First-principles data

## monoclinic Al3YO6 in C2/m, No. 12
PBE results
me*: 0.39 m₀

## orthorhombic ordered Hf0.75Ti0.25O2 in Amm2, No. 38
PBEsol results
remark: doubtful
me*: 1.40 m₀

## monoclinic Zn3Cd3MgO7 in Cm, No. 8, +1.6% uniaxial strain along [001], other dimensions held
PBE results
me*: 0.09 m₀

## cubic Y2Mg3As4 in P-43m, No. 215, +1.5% biaxial strain in the (001) plane
PBE results
me*: 0.44 m₀

## trigonal ordered Mg0.5Zn0.5O in P3m1, No. 156
PBE+D3 results
me*: 0.26 m₀

## monoclinic ordered Sn0.0625Si0.4375Ge0.5 in Cm, No. 8, -1.2% biaxial strain in the (100) plane
LDA results
remark: doubtful: the gap is so narrow that the bands may be inverted
me*: 0.27 m₀

## tetragonal ordered Cd0.8Zn0.2Se in I-4m2, No. 119, +1.6% uniaxial strain along [001], other dimensions held
mBJ results
me*: 0.17 m₀

## hexagonal ScAuO2 in P63/mmc, No. 194, +3% biaxial strain in the (0001) plane
revPBE results
me*: 0.64 m₀